Computed values

monoclinic CoCu2Te3 (C2/m, No. 12)
functional: r2SCAN
plasma frequency: 2.56 eV
rms band velocity at the Fermi level: 3.78 ×10⁵ m/s
ρ0 × λ: 29.7 ×10⁻¹⁶ Ω m²
smallest intraband plasma frequency: 1.53 eV
maximum plasma frequency: 3.75 eV
resistivity scaling figure of merit ρλ for the best axis: 14.6 ×10⁻¹⁶ Ω m²

SrAl7 (Fm-3m)
functional: r2SCAN
average Bader volume of Sr: 16.3 Å^3
average Bader volume of Al: 19.5 Å^3